When In₃Se (indium selenide) (R-3m) is calculated with DFT (r2SCAN), the density of states within about 0.2 eV of the Fermi level is 0.360 states/eV per atom and the mean Fermi velocity is 8.955 10⁵ m/s.
We ran DFT (PBEsol) on a (110)-oriented intermetallic Ir₄Rh₅Ni surface (P4/mmm) (film 7.6 angstroms in thickness) and found that its density of states within about 0.2 eV of the Fermi level is 1.707 states/eV per atom and its largest spin moment on one atom is 0.000 μB.
When the (10-10) face of TaReSi (tantalum rhenium silicide) (P-62m) (film 5.9 angstroms in thickness) is calculated with MS1, the density of states within about 0.2 eV of the Fermi level is 0.843 states/eV per atom.
When the (101) surface of Mg4GaSn (P4/mmm) (7.6 Å film) is calculated with hybrid DFT (HSE06), the density of states within about 0.2 eV of the Fermi level is 0.481 states/eV per atom.
We ran r²SCAN+D3(BJ) on a (110)-oriented intermetallic Mg₃ZnAl surface (C2/m) (film 12.5 angstroms in thickness) and found that its density of states within about 0.2 eV of the Fermi level is 0.381 states/eV per atom.
We ran DFT (PBEsol) on a (110)-oriented intermetallic MgPd₅Ag₄ surface (P4/mmm) (film 6.7 angstroms in thickness) (remark: doubtful: the cells may differ in a second way, such as a distortion that only some of them made, so their differences needn't come from the stated change) and found that its density of states within about 0.2 eV of the Fermi level is 0.341 states/eV per atom.
When a (001)-oriented intermetallic Ni₂Al₅ surface (C2/c) (film 13.2 angstroms in thickness) is calculated with HSE03, the density of states within about 0.2 eV of the Fermi level is 0.340 states/eV per atom.
We ran WC on the (110) surface of NbMoPt4 (Pmmm) (4.5 Å film) and found that its density of states within about 0.2 eV of the Fermi level is 0.725 states/eV per atom.
When a (11-20)-oriented intermetallic YScPd₄Sn₂ surface (R-3m) (film 11.6 angstroms in thickness) is calculated with hybrid DFT (HSE06), the density of states within about 0.2 eV of the Fermi level is 0.366 states/eV per atom.
When a (110)-oriented slab of intermetallic TaAuAg (thickness ≈ 8 Å, Mg substituted for the outermost Ag) is calculated with DFT (r2SCAN), the density of states within about 0.2 eV of the Fermi level is 0.446 states/eV per atom.
We ran hybrid DFT (HSE06) on the (110) surface of Sc2RhPd (P4/mmm) (4.5 Å film) and found that its density of states within about 0.2 eV of the Fermi level is 0.502 states/eV per atom.
When a (010)-oriented intermetallic Ti₂NbSn surface (Cmcm) (film 9.6 angstroms in thickness) is calculated with DFT (r2SCAN), the density of states within about 0.2 eV of the Fermi level is 1.151 states/eV per atom.
When ordered Hf₀.₂Zr₀.₄Ti₀.₄N (I4mm) is calculated with DFT (PBEsol), the density of states within about 0.2 eV of the Fermi level is 0.387 states/eV per atom, the shear modulus (Hill average) is 171.8 GPa, the Young's modulus (Hill average) is 426.4 GPa, the elastic constant C11 is 501.1 GPa, the elastic constant C12 is 210.8 GPa and the elastic constant C13 is 120.4 GPa.
We ran mTASK on a (0001)-oriented intermetallic Mg₂PtSn surface (P6₃/mmc) (film 16.9 angstroms in thickness) (remark: doubtful) and found that its density of states within about 0.2 eV of the Fermi level is 0.227 states/eV per atom.
We ran SOGGA on the (110) face of YAlSi (yttrium aluminum silicide) (I4₁md) (film 5.7 angstroms in thickness) and found that its density of states within about 0.2 eV of the Fermi level is 0.516 states/eV per atom.
We ran HSEsol on SrCoZnP (strontium cobalt zinc phosphide) (P4/nmm) and found that its density of states within about 0.2 eV of the Fermi level is 0.371 states/eV per atom, its spin polarisation near the Fermi level is 21.34 % and its largest spin moment on one atom is 0.649 μB.